Computed values

| compound | space group | functional | result |
|---|---|---|---|
| Be1 Ge1 P2 | No. 122 | r2SCAN+rVV10 | density ρ 3.44 g/cc; E$_{hull}$ (compound itself excluded from the hull) -41 meV per atom; cohesive energy E$_c$ 4.10 eV per atom |
| Al1 Si1 Te1 | No. 166 | Boltzmann equation in r2SCAN+D4 | ratio of coherence conductivity κ$_c$ to total lattice thermal conductivity κ$_L$ at 300 K (BTE with the r2SCAN functional) 0.21 %; mean κ$_{lat}$ at T = 300 K obtained by solving the phonon Boltzmann equation with r2SCAN force constants 21.83 W/m·K; average frequency-normalised phonon broadening at 300 K from r2SCAN including dispersion interactions 0.5 %; smallest eigenvalue of the κ$_L$ tensor at 300 K (r2SCAN-BTE) 1.86 W/m·K; lattice thermal conductivity anisotropy κ$_{max}$/κ$_{min}$ at 300 K (dispersion-corrected r2SCAN) 17.1 |